Computed values

Compound, Case, Theory, Remark, Result
Rh, r2SCAN structure, r2SCAN + Boltzmann transport with a constant mean free path, "this method missed its lab check; the bands' parts of the mean Hall coefficient nearly cancel, so unequal scattering could change even its sign", "normal Hall coefficient at 295 K (low field, negative for n-type conduction) 0.007 ×10⁻¹⁰ m³/C"
HNEtMe adsorbed on bare W(110), "coverage 0.88 per nm², intact", vdW-DF2, -, shortest bond from adsorbate N to surface W 2.46 Å